Computed values

Crystal, Symmetry, System, Functional, Result
Mg2LaPt2, "P4/mmm, No. 123", "neutral lanthanum-on-magnesium antisite, 30-site supercell, all Δμ = 0 relative to the elemental phases", DFT (PBEsol), ΔEf 0.91 eV
TaFeCo4, F-43m, -, DFT (PBEsol), DOS near EF (about ±0.4 eV) 1.276 states/eV per atom; spin polarisation near the Fermi level -53.24 %; largest atomic spin magnetic moment 2.596 μ_B